Computed values

r²SCAN-D4/SMD//B3LYP-D4 with no outer waters and a literature proton hydration energy gives the aqueous equilibrium [Ru(C10H13N2O8)(H2O)] ⇌ [Ru(C10H12N2O8)(H2O)]⁻ + H⁺ (ligand, in any protonation state: ethylenediaminetetraacetate) (remark: the same calculation in ωB97M-V/SMD missed its lab check; the method's mean absolute error on like measurements is 4.0 log units) a dissociation constant (pKa, 25 °C) of 1.5. PBE0-D3(BJ)/SMD//B3LYP-D4 with no outer waters and a literature proton hydration energy predicts that the aqueous equilibrium [Y(C3H2O4)(H2O)5]⁺ ⇌ [Y(C3H2O4)(OH)(H2O)4] + H⁺ (ligand, in any protonation state: malonate) (remark: the same calculation in ωB97M-V/SMD missed its lab check; the method's mean absolute error on like measurements is 4.1 log units) has a dissociation constant (pKa, 25 °C) of 11.2. ωB97M-V/SMD//B3LYP-D4 with 12 explicit outer waters predicts that the aqueous deprotonation reaction [Pt(C5H7O2)(H2O)2]⁺ → [Pt(C5H7O2)(OH)(H2O)] + H⁺ (ligand, in any protonation state: acetylacetonate) (remark: this method missed its lab check; the method's mean absolute error on like measurements is 1.6 log units) has a dissociation constant (pKa, 25 °C) of 4.2 and a ΔrG⦵(25 °C) of 23.8 kJ/mol. ωB97M-V/SMD//B3LYP-D4 with no outer waters and a literature proton hydration energy predicts that the aqueous protolytic equilibrium [Cr(HSO4)(H2O)5]²⁺ ⇄ [Cr(SO4)(H2O)5]⁺ + H⁺ (ligand, in any protonation state: sulfate) (remark: this method missed its lab check; the method's mean absolute error on like measurements is 4.1 log units) has a dissociation constant (pKa, 25 °C) of -11.1 and a ΔrG⦵(25 °C) of -63.6 kJ/mol. PBE0-D3(BJ)/SMD//B3LYP-D4 with 12 explicit outer waters gives the aqueous acid–base equilibrium [Ru(SO4)(H2O)5] ⇌ H⁺ + [Ru(SO4)(OH)(H2O)4]⁻ (ligand, in any protonation state: sulfate) (remark: the same calculation in ωB97M-V/SMD missed its lab check; the method's mean absolute error on like measurements is 2.2 log units) a dissociation constant (pKa, 25 °C) of 7.6. PBE0-D3(BJ)/SMD//B3LYP-D4 with no outer waters and a literature proton hydration energy predicts that the aqueous deprotonation reaction [Mn(C2H7O7P2)(H2O)4]⁺ → [Mn(C2H6O7P2)(H2O)4] + H⁺ (ligand, in any protonation state: 1-hydroxyethane-1,1-diphosphonate) (remark: the same calculation in ωB97M-V/SMD missed its lab check; the method's mean absolute error on like measurements is 4.1 log units) has a dissociation constant (pKa, 25 °C) of -0.5. LC-ωPBE-D3(BJ)/SMD//B3LYP-D4 with no outer waters and a literature proton hydration energy predicts that the formation of neutral [Y(C2O4)(OH)(H2O)5] plus H2O and H⁺ from the [Y(C2O4)(H2O)7]⁺ cation in water (ligand, in any protonation state: oxalate) (remark: the same calculation in ωB97M-V/SMD missed its lab check; the method's mean absolute error on like measurements is 4.1 log units) has a dissociation constant (pKa, 25 °C) of 7.7. ωB97M-V/SMD//B3LYP-D4 with 12 explicit outer waters predicts that the aqueous equilibrium [Sn(C2H8NO)(OH)(H2O)2]²⁺ ⇌ [Sn(C2H7NO)(OH)(H2O)]⁺ + H2O + H⁺ (ligand, in any protonation state: ethanolamine) (remark: this method missed its lab check; the method's mean absolute error on like measurements is 1.6 log units) has a dissociation constant (pKa, 25 °C) of 6.4 and a ΔrG⦵(25 °C) of 36.7 kJ/mol. ωB97M-V/SMD//B3LYP-D4 with no outer waters and a literature proton hydration energy predicts that the reaction [Cr(NH2OH)(H2O)5]³⁺ ⇌ [Cr(NH2OH)(OH)(H2O)4]²⁺ + H⁺ in aqueous solution (ligand, in any protonation state: hydroxylamine) (remark: this method missed its lab check; the method's mean absolute error on like measurements is 4.1 log units) has a dissociation constant (pKa, 25 °C) of -4.8 and a ΔrG⦵(25 °C) of -27.6 kJ/mol. r²SCAN-D4/SMD//B3LYP-D4 with no outer waters and a literature proton hydration energy gives the aqueous equilibrium [Sn(NH3)(H2O)4]²⁺ ⇌ [Sn(NH3)(OH)(H2O)2]⁺ + H2O + H⁺ (remark: the same calculation in ωB97M-V/SMD missed its lab check; the method's mean absolute error on like measurements is 4.0 log units) a dissociation constant (pKa, 25 °C) of -1.4.